First-principles data

DFT (r2SCAN) predicts that Er3Cu4Ge4 in Immm has a bulk modulus B0 of 112 GPa.
r2SCAN+rVV10 gives Bi3La6SbSe2 in #12 a bulk modulus B0 of 60 GPa.
r2SCAN+U gives GaMnCuO4 in #91 a bulk modulus B0 of 178 GPa.
r2SCAN+rVV10 predicts that YTlTe2 in #166 has a bulk modulus B0 of 36 GPa.
DFT (r2SCAN) gives La4CoInSb in Cmcm a bulk modulus B0 of 52 GPa.
DFT (r2SCAN) predicts that Al2ZnAg8 in #12 has a bulk modulus B0 of 107 GPa.
DFT (r2SCAN) predicts that SrRuRhSi2 in I-4m2 has a bulk modulus B0 of 89 GPa.
DFT (r2SCAN) predicts that Mg4P2O in #139 has a bulk modulus B0 of 91 GPa.